Calculated properties

ZnCd2Te3 [P3m1], substitutional Li on the Zn site, substituted fraction x = 1/4 by SevenNet-l3i5+D3(BJ) (machine-learned potential) → energy of substitution -0.74 eV
Na3PSe4 [P-42_1c], substitutional Ge on the P site, substituted fraction x = 1/4 by SevenNet-0 (machine-learned potential) → energy of substitution -0.27 eV
ordered Si0.5Ge0.25Sn0.25 [P3m1], substitutional Sb on the Sn site, substituted fraction x = 1/9 by DFT-PBE → energy of substitution 0.37 eV
AlIn2As2Sb [P3m1], substitutional Ge on the Al site, substituted fraction x = 1/4 by SevenNet-0 (machine-learned potential) → energy of substitution 0.83 eV
rock-salt TiN [Fm-3m], S substituting for N, 1 in 16 by DFT-PBEsol (remark: doubtful) → energy of substitution 2.95 eV
GeSi5C5Sn [P3m1], substitutional Sb on the Si site (site 1 of 5), substituted fraction x = 1/15 by DFT-PBEsol → energy of substitution 3.32 eV
ordered SnS1.75Se0.25 [Pm], substitutional Sb on the Sn site (site 4 of 4), substituted fraction x = 1/8 by r²SCAN+rVV10 (remark: doubtful: it includes the strain energy of another functional's geometry) → energy of substitution 1.19 eV
ordered W0.75Mo0.25O3 [P4], substitutional Ta on the W site (site 3 of 3), substituted fraction x = 1/6 by MS2 (remark: doubtful: it includes the strain energy of another functional's geometry) → energy of substitution -0.63 eV
Al5BN4P2 [P3m1], substitutional Se on the P site (3-fold site), substituted fraction x = 1/8 by SevenNet-0 (machine-learned potential) → energy of substitution 0.45 eV
α-RbAlF4 [P4/mbm], Zn substituting for Al, 1 in 4 by DFT (LDA) → energy of substitution 8.22 eV
ordered Cd0.25Zn0.75O [P3m1], substitutional Ga on the Zn site (site 2 of 3), substituted fraction x = 1/12 by PET-OMat-S (machine-learned potential) → energy of substitution -0.49 eV
wurtzite Si0.5Ge0.5, substitutional In on the Si site, substituted fraction x = 1/18 by DFT (LDA) (remark: doubtful: it includes the strain energy of another functional's geometry) → energy of substitution 0.72 eV